Computed values

formula & symmetry & method & remark & mixing energy relative to Y$_{3}$PS$_{2}$ and La$_{3}$PS$_{2}$ in the C2/m structure [meV atom⁻¹] \\
\hline
La$_{3}$Y$_{3}$P$_{2}$S$_{4}$ & Cm & N12 & doubtful: it includes the strain energy of another functional's geometry & 18.14 \\